First-principles data

- otherwise clean pseudomorphic Si0.5Ge0.5(001)-2×1 on Si (−2.0% in-plane strain), reaction SiHCl* → SiH* + Cl* (decomposition of an adsorbed fragment; the group's Cl moves to a surface Si atom that is two bonds from its site) bridging the two atoms of one dimer (Si and Si), 2.36 nm² cell: transition-state theory on r2SCAN+rVV10 (remark: this method missed its lab check on barriers; may be too high, as neighbouring dimers tilt alike at a saddle; one random arrangement of the alloy) log10 k (k in s⁻¹) at 400 °C 7.8, log10 k (k in s⁻¹) at 600 °C 8.9, log10 k (k in s⁻¹) at 800 °C 9.6, log10 k (k in s⁻¹) at 1000 °C 10.1
- the aqueous cleavage of the Ge-N bond of GeF3-NH2 (a cluster model of the oxidised surface of a nitride of Ge) by HF2⁻, 3 further explicit waters, etchant at 1 mol/L, associative path: ωB97M-V/SMD//B3LYP-D4 (remark: this method missed its lab check; another path, with a much lower barrier, may be taken instead) Gibbs free energy of activation ΔG‡ at 25 °C for the greatest climb from the reactants or any previously reached minimum 68.8 kJ/mol, log₁₀(k_TST/s⁻¹) per bond (25 °C, [etchant] = 1 M) 0.7
- 4H-carborundum, (As_Si–P_C) defect complex, on the hexagonal site of C and the quasi-cubic site of Si, net spin 0 μB at charge +2 and 1 μB at charge +1, in a metastable form at charge +2: r2SCAN + one-dimensional multiphonon theory with HSE06 coupling (remark: the same atoms are lower as another defect; one charge is never the lowest (negative U); the pair isn't bound at some charges; other routes probably dominate; such values missed their lab check badly, and real capture can be far faster) direct multiphonon hole capture cross-section at 300 K, charge state +1 1.7e-23 cm²
- h-BN [P63/mmc], O on N's site next to a vacancy of B, at the measured lattice, charge 0, spin 1, about C2v symmetry, nucleus: N with 2 B at 1.40 Å, with the most spin, mean of 2 alike: r2SCAN on HSE06 geometries quadrupolar coupling constant CQ for nitrogen-14 4.32 MHz, Voronoi atomic spin population ρ 0.839 electrons
- baddeleyite (zirconium oxide), (Si_Zr–Y_Zr) defect complex, charge 0, spin 1/2, about C1 symmetry, nucleus: Si with 4 O at 1.63 to 1.69 Å, part of the defect, 3.23 Å from the atom with the most spin: PBEsol on HSE06 geometries (remark: a lower, rearranged state exists) Voronoi atomic spin population ρ 0.000 electrons
- CO2* → CO* + O* on Si-terminated Mo3Si(110) with 17.0 O nm⁻² preadsorbed, 1.35 nm² cell: harmonic transition-state theory on r2SCAN+rVV10//rev-vdW-DF2 (remark: the same calculation in rev-vdW-DF2 missed its lab check on clean surfaces' barriers; the layer has a lower arrangement that the search missed; the surface itself rearranges; counts from the reactant's rearranged layer; the top may be too high, as its layer is in a higher form than the reactant's; the search may have missed a lower arrangement of the layer; may include a further rebuilding of the surface) base-10 logarithm of the reaction probability per incident gas molecule at 300 °C, if not blocked by the layer -13.8
- β-Si3N4 [P63/m], Ta on Si's site, charge -1, atom: Ta with 5 N at 1.95 to 2.67 Å, part of the defect: PBEsol ΔSCF on r2SCAN geometries (remark: such values missed their lab check, which had only other elements; the ground state's spin is unsure; the frozen core may make Ta's shifts 10 to 20% too large) Ta 4f core-level binding energy shift relative to substitutional Ta on the Si site in charge state +1 -2.78 eV
- H3PO4-aided B-O hydrolysis step in the aqueous etching of borosilicate glass (cluster model BF2-OSi(OH)3), 3 further explicit waters, etchant at 1 mol/L, associative path: ωB97M-V/C-PCM//B3LYP-D4 (remark: this method missed its lab check; a deeper minimum may come first, from which it would be higher) Gibbs free energy of activation ΔG‡ at 25 °C for the greatest climb from the reactants or any previously reached minimum 41.8 kJ/mol, log₁₀(k_TST/s⁻¹) per bond (25 °C, [etchant] = 1 M) 5.5
- zinc-blende GaAs [F-43m], B on Ga's site next to Sn on Ga's site, charge +1, Cs symmetry, local vibrational mode: the highest of 3: HSE06 at r2SCAN's lattice harmonic frequency calculated in the 64-atom host supercell with one k-point 535 cm⁻¹
- chd adsorbed on Rh(111) precovered with 1.9 acac per nm², 1.57 nm² cell, acac: acetylacetonate, chd: 1,3-cyclohexadiene: r2SCAN+rVV10//rev-vdW-DF2 (remark: the same calculation in rev-vdW-DF2 missed its lab check on clean surfaces; the slab's lower magnetic state isn't used; the clean surface's cell may differ in width) change in adsorption energy relative to the clean surface (positive = weaker binding) 0.36 eV
- In-Zn-O in the amorphous phase (In:Zn at. ratio 1:5), O atom (bonded to 3 In and 1 Zn; 3.55 Å from the defect) at an O vacancy (charge 0; the missing O was bonded to 1 In and 3 Zn; nearest metals Zn at 1.7 Å, In at 1.8 Å, Zn at 2.1 Å, Zn at 2.2 Å and Zn at 3.2 Å): r2SCAN meta-GGA (remark: not checked against measurements; a learned potential made the glass; includes a lasting rearrangement of the glass; with the core hole its sign may differ) initial-state O 1s binding energy relative to the average for oxygen in the defect-free film 0.23 eV, O 1s binding energy shift without final-state effects, relative to the same atom in the absence of the defect 0.12 eV
- Ga-Zn-O in the amorphous phase (Ga:Zn at. ratio 1:5), O atom (bonded to 4 Zn; 3.66 Å from the defect) at an O vacancy (charge +2; the missing O was bonded to 1 Ga and 2 Zn; nearest metals Zn at 2.0 Å, Zn at 2.7 Å, Ga at 2.7 Å, Zn at 2.8 Å and Zn at 3.0 Å): r2SCAN meta-GGA (remark: not checked against measurements; a learned potential made the glass; includes a lasting rearrangement of the glass; without the cell's charged background, about 0.2 eV higher per unit of positive charge; with the core hole its sign may differ) initial-state O 1s binding energy relative to the average for oxygen in the defect-free film -0.23 eV, O 1s binding energy shift without final-state effects, relative to the same atom in the absence of the defect 0.13 eV
- amorphous 1:3:2 indium-gallium-zinc oxide, O atom (neighbours Ga at 1.83 Å (which has 4 O), Ga at 1.89 Å (4 O), Zn at 2.18 Å (5 O), In at 2.50 Å (6 O); 3.86 Å from the defect) at an O vacancy (charge +2; the missing O was bonded to 3 Ga; nearest metals Ga at 1.9 Å, Ga at 2.1 Å, Ga at 2.4 Å, Ga at 3.3 Å and Ga at 3.3 Å): r2SCAN with half a core hole (remark: such values missed their lab check; a learned potential made the glass; includes a lasting rearrangement of the glass) shift in the O K-edge absorption threshold with respect to the same atom without the defect -0.16 eV, shift of the intensity-weighted mean energy of the O K-edge absorption vs. the same atom with the defect absent -0.52 eV
- S at the Σ3 (112)[1-10] CTB in BCC W, 1.36 solute atoms per nm²: r2SCAN meta-GGA (remark: this method missed its lab check) minimum segregation energy over all sites, relative to the most stable bulk W site (negative if bound) -0.74 eV
- GaAlAs2 (P-4m2) with Mg on 3.12% of the Ga sites (3.4×10²⁰ cm⁻³), ordered alloy, periodic array of neutral dopants, at the undoped r2SCAN lattice, no spin-orbit coupling: r2SCAN meta-GGA (remark: not checked against measurements) energy of the VBM above the Fermi level for the undoped host at the same hole concentration, assuming rigid bands 0.122 eV, Fermi-level DOS of the undoped crystal in the rigid-band approximation (RBA) at the same hole density p 4.7e+21 per eV per cm³
- CuAu-I GaAlAs2, Ba_Al, an ordered alloy, with the pure elements as reservoirs: r2SCAN with HSE06 band edges (remark: not converged with the cell's size; not checked against measurements) E_form (EF at midgap) 1.92 eV, lowest-formation-energy charge state at midgap -1 e
- hydroxylated α-Al2O3(0001), with 15.3 bridging OH per nm², gain peak (mostly the symmetric C-H stretch of CH3 bonded to Al) in the infrared difference spectrum (after less before, reacting groups only, field normal to the surface, 20 cm-1 line width) of the step O-SiMe3* + Al2Me6 → O-Al2Me5* + SiMe4 (earlier: SiMe3(NMe2) binds at O-H and loses NMe2 as HNMe2), 1.4 nm² cell: r2SCAN+rVV10 (remark: such values missed their lab check in r2SCAN+rVV10; the product may have lower forms) harmonic normal-mode frequency 2990 cm⁻¹
- aqueous Sn(OH)3-OSn(OH)3 + H3PO4 reaction (Sn–O cleavage, SnO2 cluster model), 1 further explicit water, etchant at 1 mol/L, a path on which the metal first binds the new group: r2SCAN-D4/SMD//B3LYP-D4 (remark: this method missed its lab check; includes the metal's uptake of water; the metal may hold too few waters; forms with a further bridge, which can be much lower, were left out) free energy of the pre-reaction complex with respect to the isolated reactants at 25 °C -35.4 kJ/mol, relative free energy ΔG of IM1 at 25 °C (bond still intact, new ligand other than water at the metal centre, separated reactants taken as zero) -84.6 kJ/mol, free energy of the hydrogen-transfer transition state TS2 with respect to the isolated reactants at 25 °C -67.7 kJ/mol, relative free energy of the bond-intact second intermediate bearing a new non-aqua ligand on the metal (25 °C, sum of isolated reactants set to zero) -77.1 kJ/mol, ΔG of the product complex vs. separated reactants (25 °C) -38.1 kJ/mol
- amorphous 1:1:2 indium-gallium-zinc oxide, O atom (bonded to 1 In, 1 Ga and 1 Zn; to 2 In, 1 Ga and 1 Zn without the defect; 2.43 Å from the defect) at an O vacancy with one H 3.1 Å away (charge -1; as H on metal; the missing O was bonded to 1 In, 1 Ga and 2 Zn; the metals nearest to the vacant site are In at 1.7 Å, In at 2.1 Å, Zn at 2.2 Å, Ga at 2.7 Å and Zn at 3.2 Å): r2SCAN meta-GGA (remark: such values missed their lab check; a learned potential made the glass; metals trap two of the electrons, and in HSE06 such forms are almost never as stable as charge +1; includes a lasting rearrangement of the glass) ¹⁷O QCC (C_Q) 4.44 MHz, asymmetry parameter of the nuclear quadrupole interaction 0.54
- bare, unpassivated (101) surface of the anatase polymorph of TiO2, surface Ti atom (bonded to 5 O and H; 0.8 Å below the adsorbate-free surface's top heavy atom) beside intact adsorbed SiHMe3, coverage 0.86 per nm²: r2SCAN ΔSCF on r2SCAN+rVV10 geometries (remark: its lab check passed, but had no case like this; its calibration, in a metal, may not carry over; less sure for a transition metal in a compound) BE(Ti 2p3/2) relative to E_vac of the surface prior to adsorption (single-line experimental calibration) 463.28 eV
- the third transition state in the aqueous cleavage of the Ti-O bond of Ti(OH)F2-OTi(OH)3 (a cluster model of TiO2) by HF with H3O⁺, 3 further explicit waters, etchant at 1 mol/L, its parts already together, a path on which the metal first binds the new group; at this point: Ti-O breaks: B3LYP-D4/C-PCM Ti-O bond distance (bond to the leaving group) 2.940 Å, magnitude of the imaginary wavenumber 90 cm⁻¹
- Si dangling bond (backed by three O) with added H near the interface of SiO2 on Si(001) under 1.5% biaxial compression, 3.3 Å into the amorphous SiO2 from interface 2: HSE06 hybrid DFT (remark: one site in one model) spin-only total magnetic moment of the supercell, charge state 0 0.00 μB
- HfZrO4 [Pc], N on O's site next to Y on Zr's site, polar orthorhombic phase, Hf and Zr in alternate (001) planes, charge +3, spin 1/2, on the O site with 1 Hf and 2 Zr at a mean 2.11 Å, about C1 symmetry, nucleus: O with 2 Hf at 2.06 to 2.36 Å and 2 Zr at 2.16 to 2.22 Å, 3.5 Å from the atom with the most spin: DD-PBE0 on HSE06 geometries isotropic hyperfine parameter a for ¹⁷O -2.93 MHz, uniaxial hyperfine constant b of the oxygen-17 nucleus (A∥ = a + 2b) -1.57 MHz, Voronoi atomic spin population ρ 0.008 electrons
- pristine C54 TiSi2(001), Cl atom (bonded to W, and to Ti of the surface; one of 4 alike) of intact adsorbed WCl5, coverage 0.64 per nm²: RPBE ΔSCF on r2SCAN+rVV10 geometries (remark: its lab check passed, but had no case like this; the thin slab distorts; the surface is metastable, as it has a lower form; at best metastable, as a reacted form is lower) Cl 2p3/2 binding energy (referenced to the Fermi level, calibrated to one measured line) 198.70 eV